PET-MAD-S 1.6 (machine-learned potential) predicts that Cd6S5Te in C2 has an E_form of -0.77 eV atom⁻¹.